At the optB88-vdW//rev-vdW-DF2 level, adsorbed CNH<sub>2</sub> on Ni–Si-terminated NiSi(010) (lattice constants ordered b < a < c) (remark: the same calculation in rev-vdW-DF2 missed its lab check) shows a formation energy relative to CH<sub>4</sub>(g), NH<sub>3</sub>(g) and H<sub>2</sub>(g) of 1.17 eV.
According to ωB97M-V//ωB97X-D3(BJ), gaseous InH2(OSiMe3) (name: dihydrido(trimethylsiloxo)indium) has a C 2p contribution to the orbital from which the electron is removed in vertical ionisation of 42 %, an O 2p contribution to the orbital from which the electron is removed in vertical ionisation of 37 %, a H 1s contribution to the orbital from which the electron is removed in vertical ionisation of 9 %, a Si 3p contribution to the orbital from which the electron is removed in vertical ionisation of 4 %, a fraction of the orbital vacated by vertical ionization not spanned by the occupied free-atom shells of 4 % and a r<sub>rms</sub> of the orbital vacated on vertical ionisation of 2.1 Å.
According to ωB97M-V/SMD//B3LYP-D4, the aqueous Si-Si cleavage reaction between HF and the Si(OH)<sub>3</sub>-SiH<sub>3</sub> cluster model of silicon (6 further explicit waters, etchant at 1 mol/L, associative path) (remark: this method missed its lab check) has a gas-phase electronic contribution to ΔG‡ at 25 °C of 23.8 kJ/mol, a contribution of implicit solvation to the free energy of activation at 25 °C of -20.0 kJ/mol, a ΔZPVE term in ΔG‡ (25 °C) of 12.1 kJ/mol, a thermal enthalpy correction to ΔG‡ (excluding ZPE) at 25 °C of -2.0 kJ/mol and an entropic contribution (−TΔS‡) to the Gibbs free energy of activation at 25 °C of 57.2 kJ/mol.
According to r2SCAN meta-GGA, a freestanding 1.7-nm-thick (001)-oriented thin film of titanium disilicide [Fddd, orthorhombic] (with a the shortest axis and c the longest, 8 atomic layers, 300 K, current along [100]) (remark: not checked against measurements) has a width-normalized ballistic conductance at ΔE<sub>F</sub> = -0.2 eV of 11.3 G₀/nm, a width-normalized ballistic conductance at ΔE<sub>F</sub> = -0.1 eV of 11.5 G₀/nm, a width-normalized ballistic conductance at ΔE<sub>F</sub> = +0.1 eV of 12.5 G₀/nm and a width-normalized ballistic conductance at ΔE<sub>F</sub> = +0.2 eV of 14.1 G₀/nm.
According to LAK on r²SCAN geometries, an O vacancy (charge +1; the missing O was bonded to 2 Ga and 2 Zn; nearest metals Ga at 1.8 Å, Ga at 2.0 Å, Zn at 2.5 Å, Zn at 2.5 Å and Zn at 2.8 Å) in amorphous gallium zinc oxide with an atomic Ga:Zn ratio of 2:1 (remark: not checked against measurements; a learned potential made the glass; this form is never the stable one in HSE06) has a second-moment width √M<sub>2</sub> of the full In, Ga and H ESR hyperfine envelope of 54.8 mT, a standard deviation of the complete electron paramagnetic resonance line shape from hyperfine coupling to all indium, gallium and hydrogen nuclei but the single largest contributor of 32.0 mT and an effective fraction of the ~170-atom cell over which the spin is delocalised (participation ratio) of 0.057.
According to LAK on r²SCAN geometries, an O atom (bonded to 3 In; to 3 In and 1 Zn without the defect; 3.56 Å from the defect) at interstitial H (charge +1; as a hydroxyl; nearest metals Zn at 2.2 Å, Ga at 2.5 Å, In at 2.6 Å, In at 2.9 Å and In at 2.9 Å) in amorphous In-Ga-Zn oxide (In:Ga:Zn = 3:1:2) (remark: such values missed their lab check; a learned potential made the glass) has a ¹⁷O quadrupolar coupling constant C_Q of 3.62 MHz.
According to a mean-field microkinetic model on rev-vdW-DF2 (worse than guessing on published processes), thermal ALD of TiAl on Al-terminated γ-TiAl(110) from Ti(CH3CH(CH3)O)4, then Al(CH3)3 (doses: 10 Pa for 2 s then 100 Pa for 10 s, with 5 s purges) (remark: this model missed its lab check; the model has no sink for the precursor's carbon, so any that stays limits growth; saturation is unsure, as dense layers rebuild the surface; no growth of TiAl, with solid TiC favoured; that may be false, as this functional puts deposition too far uphill; the co-reactant alone keeps depositing its own metal; not yet steady) has a net growth per cycle of aluminum at a deposition temperature of 300 °C of 0.00 atoms/nm² and a net growth per cycle of titanium at a deposition temperature of 300 °C of 0.00 atoms/nm².
According to DD-RSH-CAM, tantalum on the gallium site (Ta<sub>Ga</sub>) in gallium arsenide has a no-phonon line energy for electron trapping by the defect in charge state +1 of 1.01 eV, a reorganisation energy λ for electron capture by a centre of charge +1 of 0.12 eV, a mean phonon energy E<sub>ph</sub> for capture of an electron by the +1 charge state of 26 meV, a Huang–Rhys factor (lower bound) for electron capture in the +1 charge state of 4.4, a classical barrier for electron capture by multiphonon emission at a center of charge +1 of 1.72 eV and an emission peak energy for radiative electron capture in charge state +1 of 0.89 eV.
At the HSE06 on r²SCAN geometries level, an O atom (bonded to 2 In and 2 Zn; 3.46 Å from the defect) at interstitial H (charge +1; as a hydroxyl; nearest metals Zn at 2.4 Å, Ga at 2.5 Å, Ga at 2.6 Å, In at 2.8 Å and In at 3.0 Å) in low-density amorphous InGaZnO<sub>4</sub> (4.75 g/cm³) (remark: such values missed their lab check; a learned potential made the glass; includes a lasting rearrangement of the glass) shows a ¹⁷O quadrupolar coupling constant C_Q of 2.27 MHz.
According to ωB97M-V//ωB97X-D3(BJ), the gas-phase dissociation Hf(SMe)4 → Hf(SMe)3 + SMe (remark: not checked against measurements) has an energy required to break the bond at T = 0 K of 4.00 eV.
According to RPBE on rescaled r²SCAN geometries, an oxygen interstitial defect (O<sub>i</sub>) in dititanium nitride [P4<sub>2</sub>/mnm, tetragonal] (under 1 bar of O2, if no compound forms) (remark: not checked against measurements; beyond the dilute limit, so only a formal value) has a base-10 logarithm of the solid solubility of oxygen at 100 °C in atoms per matrix atom of 41.9, a base-10 logarithm of the solid solubility of oxygen at 400 °C in atoms per matrix atom of 21.1 and a base-10 logarithm of the solid solubility of oxygen at 800 °C in atoms per matrix atom of 11.5.
At the r²SCAN-D4//ωB97X-D3(BJ) level, the gas-phase dissociative ionization e⁻ + BCl(NMe2) → B(NMe2) + Cl⁺ + 2 e⁻ (remark: not checked against measurements) shows a thermodynamic energy threshold E<sub>thr</sub> at 0 K of 17.17 eV.
According to r2SCAN meta-GGA, a Ga atom (bonded to 4 O; 3.80 Å from the defect) at an O vacancy holding two H (charge 0; as two H on metals; the missing O was bonded to 3 In and 1 Ga; nearest metals Ga at 1.9 Å, In at 2.2 Å, In at 2.3 Å, In at 2.5 Å and In at 3.4 Å) in amorphous indium gallium oxide with an atomic In:Ga ratio of 2:1 (remark: such values missed their lab check; a learned potential made the glass) has a C_Q(⁷¹Ga) of 19.6 MHz and a η (EFG) of 0.34.
According to r²SCAN+rVV10, the reaction N-H* + APTES → N-Si(OEt)2(C3H8N)* + EtOH (APTES = (3-aminopropyl)triethoxysilane) on amorphous Si<sub>3</sub>N<sub>4</sub>, surface groups: 4.3 NH<sub>2</sub>/nm² + 4.3 NH/nm² (1.16 nm² cell) (remark: one patch of a glass that a learned potential made; the slab has a lower form) has a H–O separation at the saddle point for the bond that forms of 1.31 Å, a Si–N separation at the saddle point for the bond that forms of 1.76 Å, a d<sub>TS</sub>(N–H) of the bond cleaved in the reaction of 1.21 Å, a d<sub>TS</sub>(Si–O) of the bond cleaved in the reaction of 2.09 Å and a lower bound on the imaginary frequency of the transition state of 459 cm⁻¹.
At the ωB97M-V/SMD//B3LYP-D4 level, F⁻-induced Si-O bond rupture with NH<sub>4</sub>⁺ present in the Si(OSiH<sub>3</sub>)<sub>2</sub>(OH)-OSiH<sub>3</sub> cluster model of SiO<sub>2</sub> in aqueous media (3 further explicit waters, etchant at 1 mol/L, its parts already together, associative path) (remark: this method missed its lab check; the change with temperature is unreliable) shows an activation free energy at 80 °C (largest rise from the reactants or any earlier minimum) of 82.1 kJ/mol and a common logarithm of the transition-state theory (TST) rate per bond per second with 1 molar pre-associated etchant at 80 °C of 0.7.
According to RPBE//rev-vdW-DF2, ZrCp2 adsorbed on Si-terminated ZrSi2(021) (axes c < a < b) (remark: the same calculation in rev-vdW-DF2 missed its lab check) has an energy of formation from Zr(s), CH<sub>4</sub>(g) and H<sub>2</sub>(g) of 10.69 eV.
According to RPBE, the fcc Cu Σ67(337)/[1-10] symmetric tilt GB (remark: not checked against measurements; a lower structure may exist; the work of separation may be too high; may not be converged; may depend on the cell's size) has a work of separation of 2.12 J m-2.
According to PBE0-D3(BJ), gaseous InH3(NH2Me) has a distance from the central In to the ligand H atom of 1.739 Å, a distance from the central In to the ligand N atom of 2.373 Å, an intrinsic atomic orbital (IAO) charge of the central In atom of 0.40 e and a Bader partial charge on the In centre of 1.12 e.
At the RPBE//rev-vdW-DF2 level, the reaction Pt(Cp)* → Pt* + (Cp)* on Si-terminated PtSi(011) (axes b < a < c) (remark: this method puts whole depositions too far uphill) shows an energy of reaction with all species adsorbed separately of 0.38 eV.
According to ωB97M-V//ωB97X-D3(BJ), the gas-phase dissociative ionization e⁻ + N2O → NO + N⁺ + 2 e⁻ (parent molecule: nitrous oxide) has a thermodynamic energy threshold E<sub>thr</sub> at 0 K of 19.40 eV.
At the LC-ωPBE-D3(BJ)/SMD//B3LYP-D4 with no outer waters level, the aqueous-phase transformation of octahedral [GeF<sub>5</sub>(H<sub>2</sub>O)]⁻ (S = 0) into trigonal bipyramidal [GeF<sub>5</sub>]⁻ (S = 0) (balanced by liquid water) (remark: not checked against measurements) shows a standard-state Gibbs free energy change (25 °C) of 12.2 kJ/mol.
According to transition-state theory on ωB97M-V//r²SCAN+rVV10, the reaction BCl3 → BCl2* + Cl* on amorphous Al<sub>2</sub>O<sub>3</sub> with 7.2 OH/nm² (1.11 nm² cell, gas at 10 Pa) (remark: r2SCAN+rVV10 missed its lab check on sticking probabilities; includes a surface proton's move; one patch of a glass that a learned potential made; other bonds change too; the product can fall back, so it assumes a further step that takes 1 s; the slab has a lower form) has a log10 of the net turnover frequency in s⁻¹ at 150 °C, neglecting competing reactions of -4.5, a log10 of the net turnover frequency in s⁻¹ at 250 °C, neglecting competing reactions of -3.6, a log10 of the net turnover frequency in s⁻¹ at 350 °C, neglecting competing reactions of -3.0 and a log10 of the net turnover frequency in s⁻¹ at 450 °C, neglecting competing reactions of -3.0.
According to HSE06-D3//r²SCAN+rVV10, InMe3 adsorbed on hydroxylated wurtzite ZnO(0001), with 5.6 bridging OH per nm² (coverage 0.92 per nm², reacted: split into InC2H6 (on O) and CH3 (on Zn), 1 In-C bond opened) (remark: not checked against measurements; the slab has an unscreened polarization field; other products may be lower) has an energy of reactive adsorption from the gas phase, negative for exothermic adsorption of -2.29 eV.
According to HISS, a Si vacancy with added H near the interface of HfO2/SiO2 on Si0.75Ge0.25(001) strained to Si (3.1 Å into the Si0.75Ge0.25 from interface 1, the upper (001) face of Si0.75Ge0.25 against SiO2) (remark: one site in one model; the defect moves or rebonds away from this site; an unsure charge correction; not checked against measurements) has a binding energy of H relative to a free H atom (positive if bound), charge state -4 before and after binding of 2.62 eV, an E<sub>b</sub> vs. free H atom (E<sub>F</sub> = E<sub>V</sub> of Si<sub>0.75</sub>Ge<sub>0.25</sub>, positive when bound) of 2.65 eV, a H removal energy referenced to the free atom at E<sub>F</sub> = (E<sub>c</sub> + E<sub>v</sub>)/2 of Si<sub>0.75</sub>Ge<sub>0.25</sub> (positive if bound) of 2.62 eV and a H removal energy referenced to the free atom at E<sub>F</sub> = E<sub>v</sub> + E<sub>g</sub> of Si<sub>0.75</sub>Ge<sub>0.25</sub> (positive if bound) of 2.62 eV.